DFT results

CaZn2N2 in P-3m1 by r2SCAN-L => E_f -0.5 eV/atom
cubic Laves phase Al2Sc by MS2 => E_f -0.5 eV/atom [observed: formation enthalpy -141.6 kJ/mol (reaction calorimetry)]
rocksalt thorium(IV) carbide by r²SCAN => E_f -0.4 eV/atom [observed: formation enthalpy -0.642 eV/atom (298.15 K, combustion calorimetry)]
Ag3Ba4Ge20 in #223 by AM05 => E_f -0.3 eV/atom
ZnCs2Ge3Te8 in #19 by revPBE (remark: it relaxed far from the starting structure) => E_f -0.5 eV/atom
CsCl-type TlBr in Pm-3m by PBE0 => E_f -0.9 eV/atom [observed: formation enthalpy -41.4 kcal/mol (single crystal, 298 K)]
ytterbium dichloride in #61 by HSE06+D3 => E_f -2.7 eV/atom [observed: formation enthalpy -800 kJ/mol, or -2.764 eV/atom (298 K)]
zinc-blende ZnSe in F-43m by revPBE+D3 => E_f -0.6 eV/atom [observed: formation enthalpy -163 kJ/mol (298 K)]